Compound	Case	Functional	Remark	Result
O_3≡Si• center near the Si(110)/nitrided SiO2 interface	6.1 Å into the amorphous SiO2 from interface 1, total charge 0, reaction: Si• + H2 → Si-H + H	HSE06 hybrid DFT	one path at one site in one model; this method missed its lab check	barrier for the forward reaction 0.46 eV; reverse reaction barrier 0.13 eV; reaction energy ΔEr (EFS − EIS) 0.33 eV
near-interface Si dangling bond with three C back-bonds at SiO2/4H-SiC(11-20)	0.8 Å into the 4H-SiC from interface 2, total charge 0, reaction: Si-H → H in one of that atom's back bonds	HISS	one path at one site in one model; the same calculation in HSE06 missed its lab check	barrier for the forward reaction 3.69 eV; reverse reaction barrier 0.26 eV; reaction energy ΔEr (EFS − EIS) 3.44 eV
host-network oxygen near the interface of a-InGaZnO4 covered by a-SiO2	5.6 Å into the amorphous SiO2 from interface 1, total charge +1, reaction: O-H → H on another O, sought towards the channel's middle	HISS	one path at one site in one model; not checked against measurements	barrier for the forward reaction 0.48 eV